Simulation summary

Within PET-MAD-S 1.6 (machine-learned potential), Ti6NbN7 in R-3m is found to have a ΔHf of -1.87 eV per atom. Within PBE, orthorhombic Sm3Co2Sn7 in Cmmm is found to have a ΔHf of -0.49 eV per atom. Within PBEsol, hexagonal HfZr2N3 in P63/mmc is found to have a ΔHf of -1.93 eV per atom. Within LDA, In2SSeTe in R3m is found to have a ΔHf of -0.45 eV per atom. Within MS2, hexagonal Co2AgAl in P-6m2 (remark: doubtful: it includes the strain energy of another functional's geometry) is found to have a ΔHf of 0.00 eV per atom. Within SevenNet-0 (machine-learned potential), orthorhombic BaGdSi4 in Immm (remark: doubtful: it relaxed to a cell whose proportions differ from the given one's by over 8%) is found to have a ΔHf of -0.45 eV per atom. monoclinic Ta5NbN3 in Cm was studied in PBE, where its ΔHf equals -0.93 eV per atom. monoclinic Al7As3Sb4 in Cm was studied in r2SCAN, where its ΔHf equals -0.40 eV per atom. orthorhombic Fe2CoPd in Cmmm was studied in TPSS (remark: doubtful: it includes the strain energy of another functional's geometry), where its ΔHf equals 0.06 eV per atom. orthorhombic AlB3N3P in Pmm2 was studied in r²SCAN+D3(BJ), where its ΔHf equals -0.67 eV per atom. Within PBE, rhombohedral InAl2P3 in R3 is found to have a ΔHf of -0.48 eV per atom. tetragonal Sr2ZrTiO6 in I4/m was studied in optB86b-vdW (remark: doubtful: it includes the strain energy of another functional's geometry), where its ΔHf equals -3.48 eV per atom.